Calculations on LaZnGeI in R$\bar{3}$m (+3.6% biaxial strain parallel to (0001)) with r2SCAN+D3(BJ) yield a volume of 30.4 Å³ per atom.
With DFT-r2SCAN, we obtain for the beryllium copper sulfide BeCu$_4$S$_5$ in R3m a volume of 16.7 Å³ per atom.
With HISS, we obtain for the indium gallium phosphide In$_6$GaP$_7$ in R3 a volume of 24.4 Å³ per atom.
With r2SCAN+SOC, we obtain for the lanthanum copper antimonide LaCuSb in P6$_3$/mmc a density of states within about 0.4 eV of the Fermi level of 0.167 states/eV per atom.
With GLLB-SC, we obtain for wurtzite AlN ([11$\bar{2}$0]–[1$\bar{1}$00] shear strain: +2.25%) a hole mass (harmonic mean over directions) of 0.761 m_e.
Calculations on intermetallic Ir$_2$Ga$_5$ in C2/c with PET-OMat-S (machine-learned potential) (remark: without LO-TO splitting) yield a highest zone-center phonon frequency of 274 cm⁻¹.
With HSE06+D3(BJ), we obtain for the gold iodide AuI$_3$ in P2$_1$/c a calculated band gap of 0.51 eV.
With TASK, we obtain for CoRh$_3$Sb$_4$S$_4$ in R3 a mean electron effective mass of 2.08 electron masses.